Calculated properties

Task: estimate the LAK on r²SCAN geometries result for MgZnO$_{2}$:Cl (space group Pmc2₁) with Cl substituting 3.12% of O, [Cl_O] = 1.3×10²¹ cm⁻³ (ordered alloy, periodic array of neutral dopants, site beside 2 Mg and 2 Zn, at the undoped r2SCAN lattice, site symmetry m, no spin-orbit coupling) (remark: not checked against measurements; another form is close in energy, and other methods may prefer it).
Answer: dopant scattering potential for electrons (rms matrix element times cell volume, between states 0.74 Å⁻¹ apart and 1.26 eV from the band edge) 17 eV Å³

Q: What does LAK on r²SCAN geometries give for Si3Ge (P-4m2) with Pb on 3.12% of the Ge sites (3.8×10²⁰ cm⁻³) (ordered alloy, periodic array of neutral dopants, at the undoped r2SCAN lattice, no spin-orbit coupling) (remark: not checked against measurements)?
A: The dopant scattering potential for electrons (rms matrix element times cell volume, between states 0.57 Å⁻¹ apart and 0.21 eV from the band edge) is 20 eV Å³.